DFT results

Q: What does SevenNet-0+D3(BJ) (machine-learned potential) give for InGaAl2O6 (Cm) (remark: doubtful: the cell and its end members may not have kept one structure)?
A: The energy of mixing from GaAlO3 and InAlO3 in the Cm structure is -27.07 meV/atom.